Simulation summary

borophosphosilicate glass with three B and two P to 14 Si (modelled as Si28B6P4O75), reaction P-O + H2S → P-SH + H-O of one molecule with one P-O bond, at one 1.57 Å bond picked as typical, with the attacked P bonded to 4 O, and the leaving O to 1 P and 1 Si at an angle of 123° to the bond, with the molecule beside it, before it reacts by r²SCAN+rVV10 (remark: the glass is a bond-switching model) → P(attacked)–O(leaving) distance 1.57 Å, r(P_attacked–S_molecule) 3.66 Å, S–H distance (S from the molecule, H the transferred atom) 1.34 Å, O(leaving)–H(transferred) distance 4.30 Å
alpha-Al2O3, magnesium–carbon complex (Mg_Al–C_O), charge 0, C1 symmetry, atom: the defect's C, with 1 O and 3 Al as neighbours by r²SCAN → ω_E (stiffest axis, all other atoms clamped) 852 1/cm, Einstein-oscillator wavenumber ν̃_E for one atom vibrating along its second-stiffest axis in an otherwise rigid lattice 588 1/cm, single-atom vibrational frequency in the softest direction with all other atoms frozen 513 1/cm
Ti54N36O10 with an amorphous structure, melt-quenched by LDA on PBEsol geometries (remark: one sample is partly crystalline; a learned potential made the glass) → electronic density of states at the Fermi energy 0.52 states/(eV atom)
4H-SiC (space group P63mc), Si on C's site next to vanadium (V, which isn't a vacancy) on Si's site, 4H polytype, charge 0, spin 1/2, on the quasi-cubic site of C and the quasi-cubic site of Si, about C1 symmetry, nucleus: Si with 4 C at 1.86 to 1.94 Å, 2.67 Å from the atom with the most spin by HSE → Voronoi atomic spin population ρ 0.011 electrons, integrated s spin density inside the atomic PAW sphere 0.002 electrons, p-projected spin magnetization within the atom's PAW sphere -0.001 electrons, atomic d spin population ρ_d (PAW sphere) 0.005 electrons
a bilayer of SnSSe (Se-Sn-S from the bottom) on HfSe2 in AbC BcA stacking, sites lettered from the bottom, anions in capitals, strained to a common lattice by LDA (remark: not checked against measurements) → calculated E_g 0.20 eV
bare W(110), Si atom (in SiH; bonded to H, and to 4 W of the surface) of the adsorbed product of the step SiH2* → SiH* + H* (earlier: SiH4 dissociates at its bond to H, then the fragment gives H to the face), coverage 0.88 per nm² by PBEsol ΔSCF on r²SCAN+rVV10 geometries (remark: not checked against measurements; the product may have lower forms) → shift in Si 2p3/2 core ionisation energy (binding energy plus adsorbate-free surface work function) relative to silicon attached to 4 H in SiH4 gas -3.34 eV
Si2CN4 (space group Aea2, no. 41), silicon-site tantalum by G0W0 from r²SCAN + r²SCAN relaxation energies (remark: spin-orbit coupling matters here, and is left out; less sure for a partly filled d or f shell; a charge may not be stable; an unsure finite-size correction; the carriers may be the host's own; the host's gap may be too narrow; not converged with the cell's size; not checked against measurements) → (-2/-3) level relative to the valence band maximum 6.43 eV
OH-terminated β-Ga2O3(010) with 5.8 terminal and 5.8 bridging hydroxyls per nm², Cl atom (bonded to Ga of the surface; accepting 3 H bonds from O) of reacted SiMe3Cl (split into C3H9Si (on O) and Cl (on Ga)), coverage 0.73 per nm² by HSE06 ΔSCF on r²SCAN+rVV10 geometries (remark: not checked against measurements; other products may be lower) → ΔBE(Cl 2p3/2) relative to gas-phase (CH3)3SiCl (Cl bonded to Si) -1.90 eV